Computed values

[HISS] monoclinic Al5P3As2 (space group C2), (100) slab, 13.2 Å thick film: computed band gap = 1.07 eV
[HISS] monoclinic Ti2ZrHfS8 (space group C2/m), sheet, 2 layers thick: computed band gap = 1.59 eV
[HSE] YAg8 (space group I4/mmm), (110) surface, 18.6 Å film: computed band gap = 0.00 eV
[HSE] tetragonal Mo5NbTi2 (space group I4/mmm): computed band gap = 0.00 eV
[GGA-PBEsol] monoclinic SnPb3S4 (space group C2/m), (010) slab, 4.1 Å thick film: computed band gap = 1.57 eV
[HSE] imiterite HgAg2S2, (010) slab, 15.7 Å thick film: computed band gap = 1.58 eV
[r2SCAN+SOC] rhombohedral CuRh3 (space group R-3m), (11-20) slab, 6.7 Å thick film: computed band gap = 0.00 eV
[HSE] tetragonal Zn4Pd2Y (space group P4_2/mnm), (100) slab, 11.0 Å thick film: computed band gap = 0.00 eV
[GGA-PBEsol] orthorhombic CdKRbSi (space group Amm2) (remark: doubtful: the gap is so narrow that the bands may be crossed or inverted): computed band gap = 0.13 eV
[HSE] monoclinic Al7Mg2Ca3 (space group C2/m): computed band gap = 0.00 eV
[ωB97X] trigonal MgKSbCl6 (space group P312): computed band gap = 8.74 eV
[HSE12s] tetragonal Bi4Rh (space group P4/nbm): computed band gap = 0.00 eV; vs experiment: Bi4Rh (hexagonal): band gap = 0 eV (a metal, no gap)
[HSE] Y4ScSb5 (space group I4/m): computed band gap = 0.00 eV
[LDA] monoclinic PtHf3S8 (space group P2/m), sheet, 2 layers thick: computed band gap = 1.01 eV
[HSE] orthorhombic Cr2Se2ClI (space group Pmm2), sheet, 2 layers thick: computed band gap = 0.49 eV
[HSE] tetragonal Zn2Pt2Ba (space group I4/mmm): computed band gap = 0.00 eV